Calculated properties

| Compound | System | Functional | Remark | Result |
|---|---|---|---|---|
| non-crystalline HfO2 with 6.7 surface OH groups per square nanometer | reaction O-H* + Hf(NEtMe)4 → O-Hf(NEtMe)3* + HNEtMe (Hf(NEtMe)4 = tetrakis(ethylmethylamido)hafnium) at a full inhibitor layer of ethanol (bound by EtOH + OH* → C2H5O* + H2O; 5.9 per nm²), lateral cell area 1.19 nm², under 10 Pa of gas | transition-state theory on HSE06-D3(BJ)//r2SCAN+rVV10 | not checked against measurements; a lower path may exist; crowded by its periodic images; from a constrained structure, not a true saddle; one patch of a glass that a learned potential made; the final products' energy is unknown; with estimated vibrations | log10 of the net turnover frequency in s⁻¹ at 150 °C, neglecting competing reactions -61.6; log10 of the net turnover frequency in s⁻¹ at 250 °C, neglecting competing reactions -51.2; log10 of the net turnover frequency in s⁻¹ at 350 °C, neglecting competing reactions -44.1 |
| bare W(110) | reaction [C6H5N]H* + AlEt3 → [C6H5N]AlEt2* + C2H6 (AlEt3 = triethylaluminium) at a full inhibitor layer of aniline (bound by aniline → C6H6N* + ½ H2; 2.7 per nm²), 1.48 nm² cell, gas at 10 Pa | transition-state theory on rev-vdW-DF2//r2SCAN+rVV10 | not checked against measurements; with estimated vibrations | Arrhenius activation energy Ea with the adsorbed state as initial state, T = 250 °C 1.07 eV; base-10 logarithm of the unimolecular rate constant from the adsorbed state in s⁻¹ at 250 °C 2.7; log10 of the rate constant of the reverse reaction in s⁻¹ at 250 °C -1.1; Ea,des of the gaseous product at 250 °C (Arrhenius) 0.37 eV; lg(k_des/s⁻¹) for gaseous product desorption, T = 250 °C 12.2; log10 of the probability of reaction per gas-surface collision at 250 °C -6.5 |
| clean TiN(100) | reaction C2H5O* → C2H4O + H* at a full inhibitor layer of ethanol (bound by EtOH → C2H5O* + ½ H2; 6.7 per nm²), A = 1.78 nm² per cell | optB88-vdW//r2SCAN+rVV10 | r2SCAN+rVV10 missed its lab check on layers' densities and losses; a structure isn't fully relaxed; an approximate top, which may be no true saddle; the reference surface relaxed to a lower form; the saddle may be that of another motion | ΔE‡ 2.85 eV |
| bare Cu(111) | bis(ethylcyclopentadienyl)ruthenium adsorbed on a full inhibitor layer of butylsilane (bound by SiH3(nBu) → SiC4H11* + ½ H2; 6.1 per nm²), 1.48 nm² cell | r2SCAN+rVV10 | - | minimum molecule–inhibitor H–H distance 2.18 Å; height of the precursor's Ru relative to the undisturbed layer's topmost non-H atom 4.2 Å; adsorbate net charge from Bader analysis 0.00 e |